Calculations on the etch step (*O)SiF2(CH3) + HF(g) + H2O(g) → *OH + H2O(g) + SiF3(CH3)(g) (HF breaking the last Si-O back bond, with H2O as the proton's relay) on (101)-oriented α-cristobalite SiO2 with 4.9 single surface silanol groups per square nanometer (simulation cell of 1.63 nm²) with HSE06-D3(BJ)//r²SCAN+rVV10 (remark: r2SCAN+rVV10 missed its lab check on barriers) yield an activation energy E_a with respect to the adsorbed reactant state of 1.03 eV, a TS energy relative to isolated reactants of -0.34 eV, a reverse activation energy relative to the adsorbed products of 0.63 eV and an overall activation energy (maximum energy rise from any state to any later state, desorption included) of 1.44 eV.